Simulation summary

Q: What does r2SCAN+rVV10 give for Nb5 Te4 (I4/m, no. 87)?
A: The formation energy is -0.46 eV/atom.

Q: What does r2SCAN meta-GGA give for Ge1 Mg1 O12 S3 (R3c, no. 161)?
A: The calculated band gap is 3.62 eV.

Task: estimate the r2SCAN+rVV10 result for Cs2 Hf1 I6 (Fm-3m, no. 225).
Answer: density 5.16 g/cm³, energy above competing phases -69 meV/atom and cohesive energy 3.34 eV/atom

Task: estimate the r2SCAN meta-GGA result for Co2 O1 Ti3 W1 (Fd-3m, no. 227).
Answer: largest atomic moment 1.07 μB, magnetisation 0.41 T, size of the spin polarisation at Fermi level 59 % and lead of parallel spins over the best other order 39.3 meV per magnetic atom

Task: estimate the r2SCAN meta-GGA result for Au1 Pd1 Ti6 (Pm-3, no. 200).
Answer: bulk modulus 142 GPa

Task: estimate the RPBE result for the (010) surface of Fe8Ga (C2/m).
Answer: adsorption energy of N by RPBE -0.97 eV

Task: estimate the r2SCAN meta-GGA result for Ba1 Cd2 Pd2 (I4/mmm, no. 139).
Answer: bulk modulus 62 GPa

Task: estimate the r2SCAN+U+rVV10 result for Hf1 Mn1 Mo1 O7 (P-3, no. 147).
Answer: volume 12.7 Å³/atom